trigonal NaLiSc2S4 [P3m1]
functional: hybrid DFT (HSE06)
lattice constant a: 3.709 Å
lattice constant c: 25.84 Å
density: 2.676 g/cm³
mean distance to the nearest neighbour: 2.629 Å
shortest distance from Li to its first shell of neighbours: 2.646 Å
longest distance from Li to its first shell of neighbours: 2.794 Å

monoclinic Bi3GaS3Te3 [Pm]
functional: r²SCAN+rVV10
formation energy: -0.4 eV per atom

rhombohedral ordered Al0.5In0.5S [R-3m]
functional: hybrid DFT (HSE06)
computed band gap: 0.0 eV

trigonal ZrTaSe2Te2 [P-3m1], at 1 gigapascals
functional: OFR2
computed band gap: 0.0 eV

zinc blende ZnS
functional: DFT (r2SCAN)
density: 4.140 g/cm³
mean distance to the nearest neighbour: 2.333 Å
lattice constant a: 5.387 Å
shortest distance from Zn to another atom: 2.333 Å
experiment: density = 4.09 g/cm³ (β, 300 K), a = 5.41 Å (cubic (c-ZnS))

cubic PdPt3In4 [Im-3m], uniaxially strained by -0.75% along [110]
functional: CHGNet 0.3.0 (machine-learned potential)
volume: 18 Å³ per atom

tetragonal FePd5Sb [P4/mmm]
functional: AM05
computed band gap: 0.0 eV

trigonal LaOsSbO6 [P312]
functional: DFT (r2SCAN)
net magnetic moment: 0.2 μB per atom

Mg2Ga2Te2Se3 [P-3m1]
functional: SevenNet-l3i5+D3(BJ) (machine-learned potential)
bulk modulus: 34 GPa

tetragonal Sc2Ag2Cu2CdIn [P-4m2]
functional: DFT-PBEsol
computed band gap: 0.0 eV

orthorhombic C3H5N3O8 [Cmc21], at 2 gigapascals
functional: r²SCAN+D3(BJ)
computed smallest direct gap: 4.052 eV

monoclinic RbNaCuP [P21/m]
functional: WC
remark: doubtful: it includes the strain energy of another functional's geometry
formation energy: -0.3 eV per atom